DFT results

r2SCAN on HSE06 geometries predicts that interstitial technetium in c-Si (charge -1, spin 1, about Td symmetry, nucleus: Si with 4 Si at 2.35 to 2.36 Å, 8.17 Å from the atom with the most spin, mean of 12 alike) (remark: sensitive to the k-mesh) has a net spin on the atom (in its Voronoi cell) of 0.006 electrons.